Hf2IrRhCo2Ga2 (space group P-4m2)
functional: HSE06
total magnetic moment per atom: 0.25 μB/atom

FeCo2Ni (space group I-4m2), (001) biaxial strain, ε = +1.6%
functional: HSE06
total magnetic moment per atom: 1.89 μB/atom

Pt2FeCo (space group Imm2)
functional: LDA
total magnetic moment per atom: 1.32 μB/atom

W5Co (space group Cmmm)
functional: r2SCAN
total magnetic moment per atom: 0.37 μB/atom

GdCu2 (space group Imma)
functional: HSE06
total magnetic moment per atom: 2.49 μB/atom

CrGeO3 (space group Pmma), spins alternating (100) planes
functional: MS-PBEl
total magnetic moment per atom: 0.00 μB/atom

V2Pt2Se7Te (space group P3m1), spin-polarized, FM
functional: vdW-DF2
total magnetic moment per atom: 0.20 μB/atom

Y2Mn3CrSi4 (space group P-4m2)
functional: PBEsol
total magnetic moment per atom: 0.59 μB/atom

Ba6Re2N6O (space group R-3), (0001) biaxial strain, ε∥ = +1.6%, ε⊥ = 0
functional: PBEsol
remark: doubtful
total magnetic moment per atom: 0.06 μB/atom

Ru3CoAgAl4 (space group Fmm2), (001) biaxial strain, ε = +1.2%
functional: HSE06
total magnetic moment per atom: 0.33 μB/atom

Sc6Ru4FeCo (space group P4/mmm), +1% [100] uniaxial strain
functional: PBEsol+SOC
total magnetic moment per atom: 0.12 μB/atom

HfMnCoRh (space group F-43m), +1% uniaxial strain along [001], other dimensions held
functional: r2SCAN
total magnetic moment per atom: 1.27 μB/atom

ScNb4Fe5 (space group P4/mmm), +1.2% uniaxial strain along [100]
functional: r2SCAN
total magnetic moment per atom: 0.37 μB/atom

Co4NiPt4Cu (space group Cm)
functional: MVS
total magnetic moment per atom: 1.00 μB/atom

Pu4SeS3 (space group Pm-3m), (001) biaxial strain, ε = +2.4%
functional: PBEsol
total magnetic moment per atom: 2.84 μB/atom

BaFeSbO6 (space group P312), on the lattice of BaRuSbO6
functional: AM05
total magnetic moment per atom: 0.33 μB/atom

Mo3VSe3Te5 (space group P3m1)
functional: r2SCAN+rVV10
total magnetic moment per atom: 0.08 μB/atom

Y5CoHg4 (space group P4/mmm), at 0.5 GPa
functional: HSE06
total magnetic moment per atom: 0.07 μB/atom

U2Pd2Sn (space group P4/mbm)
functional: HSE12
total magnetic moment per atom: 0.91 μB/atom

Ag2CrSe2F (space group Pmmn), AFM, alternating (010) planes
functional: mBEEF
total magnetic moment per atom: 0.00 μB/atom

La2Co2SiGeP2 (space group P2_1/m), spin-polarized, FM
functional: LDA
total magnetic moment per atom: 0.00 μB/atom

SrMnP (space group P4/nmm), at 1.5 GPa
functional: r2SCAN
total magnetic moment per atom: 0.66 μB/atom

Fe3Se3S (space group R-3m)
functional: PBEsol+SOC
total magnetic moment per atom: 0.96 μB/atom

Ti2MnIr2CoAl2 (space group P-4m2)
functional: r2SCAN
remark: doubtful
total magnetic moment per atom: 0.00 μB/atom